First-principles data

[r²SCAN with half a core hole] low-density a-InGaZnO₄ model with ρ = 5.24 g·cm⁻³, O atom (of those within 4 Å) whose 1s level changes most at an O vacancy (charge +2) (remark: such values missed their lab check; a learned potential made the glass; some sites aren't minima in HSE06; most sites include a lasting rearrangement of the glass): O K-edge XAS onset shift vs. the same atom without the defect (mean of the 3 sites with 1 Ga and 2 Zn nearest neighbors) = -0.60 eV, O K-edge XAS onset shift vs. the same atom without the defect (mean of the 3 sites with 2 In and 1 Ga nearest neighbors) = -0.17 eV, O K-edge XANES onset-energy shift relative to the defect-free host at the same atom, averaged over the 3 sites coordinated by 2 In, 1 Ga and 1 Zn = -0.31 eV, O K-edge XAS onset shift vs. the same atom without the defect (mean of the 4 sites with 2 In and 1 Zn nearest neighbors) = -0.29 eV, O K-edge XAS onset shift vs. the same atom without the defect (mean of the 3 sites with 2 In and 2 Zn nearest neighbors) = 0.18 eV, O K-edge XANES onset-energy shift relative to the defect-free host at the same atom, averaged over the 5 sites coordinated by 1 In, 1 Ga and 1 Zn = 0.01 eV
[r²SCAN with half a core hole] amorphous ternary oxide containing indium and zinc in a mole ratio of 2 to 1, O atom (of those within 4 Å) whose 1s level changes most at an O vacancy (charge +2) (remark: such values missed their lab check; a learned potential made the glass; some sites aren't minima in HSE06; some sites include a lasting rearrangement of the glass): O K-edge onset shift relative to the same atom without the defect, averaged over 35 sites = -0.25 eV, change in onset energy of an atom's O K-edge absorption on introducing the defect, lowest of 35 sites = -1.12 eV, shift of the O K-edge absorption threshold with respect to the same atom in the absence of the defect, maximum across 35 sites = 0.47 eV, standard deviation (1σ) of the O K-edge absorption onset shift over 35 sites = 0.38 eV, O K-edge XAS onset shift vs. the same atom without the defect (mean of the 4 sites with 2 In and 1 Zn nearest neighbors) = -0.25 eV, O K-edge XAS onset shift vs. the same atom without the defect (mean of the 3 sites with 2 In and 2 Zn nearest neighbors) = -0.18 eV
[r²SCAN with half a core hole] amorphous ternary oxide containing indium and gallium in a mole ratio of 2 to 1, O atom (neighbours Ga at 1.80 Å (which has 4 O), Ga at 1.82 Å (4 O), In at 2.20 Å (6 O); 2.54 Å from the defect) at an O vacancy (charge +2; the missing O was bonded to 1 In and 2 Ga; nearest metals Ga at 2.6 Å, In at 2.7 Å, In at 2.9 Å, Ga at 2.9 Å and Ga at 3.5 Å) (remark: such values missed their lab check; a learned potential made the glass; includes a lasting rearrangement of the glass): O K-edge absorption onset shift relative to the same atom without the defect = -0.53 eV, shift of the intensity-weighted mean energy of the O K-edge absorption vs. the same atom with the defect absent = 0.00 eV